HfNi2Sb(10-10) slab (space group P6_3/mmc), 3.7-Å-thick slab; PET-OMat-S (machine-learned potential); surface energy: 2.10 J/m2
tin disulfide(001) slab (space group Fd-3m), 5.3-Å-thick slab; DFT-PBE; surface energy: 0.28 J/m2
ordered W0.4Mo0.6(100) slab (space group C2/m), 6.5-Å-thick slab; DFT-PBE; surface energy: 3.16 J/m2
NaBS2 (space group P21/c), (010) surface, 8.2 Å film; DFT-PBEsol; surface energy: 0.42 J/m2
auricupride (AuCu3), (111) surface, 10.9-Å-thick slab; MACE-MPA-0 (machine-learned potential); surface energy: 0.99 J/m2
yttrium scandate(11-20) slab (space group R3c), 5.5-Å-thick slab; DFT-PBEsol; surface energy: 1.28 J/m2
AgPS3 (space group C2/m), (110) surface, 22.6 Å film; DFT-PBE; surface energy: 0.05 J/m2
marcasite-type RuTe2 (space group Pnnm), (010) surface, 9.6 Å film; DFT-PBEsol; surface energy: 1.17 J/m2
PtNiGeSi(110) slab (space group P4mm), 9.4-Å-thick slab; PET-OMat-S (machine-learned potential); surface energy: 0.67 J/m2
titanium orthosilicate(100) slab (space group Cmmm), 9.4-Å-thick slab; DFT-r2SCAN (remark: doubtful: it includes the strain energy of another functional's geometry); surface energy: 1.00 J/m2
ordered Ge0.5Si0.5O2(110) slab (space group I4_1md), 8.6-Å-thick slab; DFT-PBEsol; surface energy: 1.14 J/m2
WC-type molybdenum phosphide(11-20) slab, 8.1-Å-thick slab; DFT-PBE; surface energy: 2.40 J/m2